When *TiCl₄ + *AlH₂ → *AlH₂Cl + *TiCl₃ on Al-terminated Al₃Ti(110) is calculated with RPBE//rev-vdW-DF2 (remark: this method puts whole depositions too far uphill), the reaction energy (each species adsorbed separately) is -0.10 eV.

When In-Ta co-doped m-ZrO₂ (P21/c), 3.12 cat% In and 3.12 cat% Ta (relaxed lattice parameters and positions (zero stress), one Zr₃₀InTaO₆₄ SQS, no configurational averaging) is calculated with r2SCAN+rVV10 (remark: not checked against measurements), the mean optical permittivity is 4.90.

We ran rev-vdW-DF2 on CH₃CH(CH₃)NC(CH₃)N(ads) on Al-terminated CuAl₂(001), θ phase and found that its net Bader charge on the adsorbate is -1.75 e, its work function change on adsorption (one adsorbate per 1.46 nm²) is -0.71 eV and its highest harmonic wavenumber of the adsorbate is 3057 cm-1.

We ran r2SCAN meta-GGA on polar orthorhombic (Pca21) ZrO2 with Ca on 3.12% of the cation sites and compensating vacancies on 1.56% of the O sites ((001) film at -1% biaxial strain, one quasi-random Zr31CaO63 cell, single domain, axis 1 the long one and 3 along the polarization as counted from fluorite) (remark: not checked against measurements) and found that its elastic constant C11 is 382 GPa, its elastic constant C22 is 379 GPa, its elastic constant C33 is 388 GPa, its elastic constant C23 is 134 GPa, its elastic constant C13 is 120 GPa and its elastic constant C12 is 162 GPa.

When La-substituted AlN in the layered hexagonal phase, kept flat, with La at 8.33% cation-site occupancy (relaxed lattice parameters and positions (zero stress), one Al₄₄La₄N₄₈ SQS, no configurational averaging) is calculated with r2SCAN meta-GGA (remark: not checked against measurements), the energy relative to the wurtzite phase is 282.4 meV per formula unit.

When gaseous AlCl2(OPh) is calculated with PBE0-D3(BJ), the Al-Cl distance (centre to ligand) is 2.067 Å, the Al-O distance (centre to ligand) is 1.668 Å, the intrinsic atomic orbital charge on the central Al is 1.21 e and the Bader charge on the central Al is 2.45 e.

We ran r2SCAN on r2SCAN+rVV10 geometries on a surface Mo atom (bonded to O and 10 Mo, and to N of the adsorbate; 0.9 Å below the adsorbate-free surface's top heavy atom; one of 2 alike) beside reacted Hf(NMe2)4 (split into C6H18HfN3 (on Mo and O) and C2H6N (on Mo)) on Mo(110)-(2×1) with 0.5 ML of O in threefold hollow sites (0.89 nm⁻² coverage) (remark: other products may be lower) and found that its Bader charge of Mo (ground state) is 0.45 e, its Bader charge of Mo (with the core hole, counting its charge) is 0.01 e and its range of the initial-state Mo 3d5/2 shifts over the like atoms (highest less lowest) is 0.09 eV.

When the reaction [C6H5N]H* + Hf(NMe2)4 → [C6H5N]Hf(NMe2)3* + HNMe2 (Hf(NMe2)4 = tetrakis(dimethylamido)hafnium) at a full inhibitor layer of aniline (bound by aniline + OH* → C6H6N* + H2O; 4.5 per nm²), less one molecule per cell, on amorphous Al2O3 with 7.2 OH per nm² (1.11 nm² cell, gas at 10 Pa) is calculated with transition-state theory on r2SCAN+rVV10 (remark: not checked against measurements; one patch of a glass that a learned potential made; the slab has a lower form; with estimated vibrations), the log10 of the net rate per site in s⁻¹, ignoring competing reactions (150 °C) is -19.7, the log10 of the net rate per site in s⁻¹, ignoring competing reactions (250 °C) is -17.1 and the log10 of the net rate per site in s⁻¹, ignoring competing reactions (350 °C) is -15.4.

We ran transition-state theory on rev-vdW-DF2//r2SCAN+rVV10 on the reaction Ru(cymene)(chd) → C16H21Ru* + H* (by C-H scission; Ru(cymene)(chd) = (1,3-cyclohexadiene)(p-cymene)ruthenium) at a full inhibitor layer of acetylacetone (enol) (bound by Hacac → C5H7O2* + ½ H2; 2.5 per nm²) on clean Ru(0001) (surface cell area 1.57 nm², p = 10 Pa) (remark: not checked against measurements; a spectator ligand has slipped on or left its metal; other bonds change too; the inhibitors move aside, over an unknown barrier; with estimated vibrations) and found that its log10 of the reverse rate constant in s⁻¹ (250 °C) is 1.3.

We ran HSE06-D3(BJ)//r2SCAN+rVV10 on the reaction SiCl4(g) → SiCl3* + Cl* (dissociative adsorption; SiCl3 goes to the C atom and Cl to the Si atom) at an atom of a step's edge and the lower terrace's nearest (bare Si and bare C) on otherwise H-terminated 4H-SiC(0001̄) with bilayer steps (2.62 nm² surface cell) (remark: r2SCAN+rVV10 missed its lab check on barriers) and found that its activation barrier (from the adsorbed state) is 0.29 eV, its transition-state energy (relative to the separated reactants) is -0.30 eV, its reverse barrier is 1.46 eV and its overall barrier (largest rise from any state to a later one) is 0.29 eV.

We ran r2SCAN meta-GGA on the polar Pca2₁ phase of HfO₂ with 6.25 cat.% Gd and compensating vacancies on 1.56% of O sites (film orientation (111), biaxial strain +3%, alloy model: one Hf₃₀Gd₂O₆₃ SQS, domain state: single, tensor axes: 1 = long axis, 3 = P direction from the fluorite reference) (remark: not checked against measurements) and found that its elastic constant C44 is 75 GPa, its elastic constant C55 is -4 GPa and its elastic constant C66 is 75 GPa.

When a top Al atom (originally bonded to 5 F) carrying 1 py (py = pyridine) on α-AlF3(11-20) (1.39 nm² cell) is calculated with r2SCAN+rVV10, the Bader charge of the Al atom is 2.64 e, the total Bader charge of the ligands is 0.08 e, the outward displacement of the Al atom is 0.19 Å, the length of the Al atom's shortest bond to the surface is 1.84 Å and the number of the Al atom's remaining bonds to the surface is 4.